compound & system & theory & remark & Arrhenius activation energy of molecular desorption at 250 °C [eV] & log10 of the molecular desorption rate constant in s⁻¹ at 150 °C & log10 of the molecular desorption rate constant in s⁻¹ at 250 °C & log10 of the molecular desorption rate constant in s⁻¹ at 350 °C \\
\hline
a-SiO₂ slab with 4.1 surface OH per nm² & RuO4 adsorbed on a full inhibitor layer of pivalic acid (bound by tBuCOOH + OH* → C5H9O2* + H2O; 2.8 per nm²), 1.45 nm² cell & transition-state theory on rev-vdW-DF2//r2SCAN+rVV10 & not checked against measurements; one patch of a glass that a learned potential made; the slab has a lower form; with estimated vibrations & 0.34 & 11.3 & 12.1 & 12.6 \\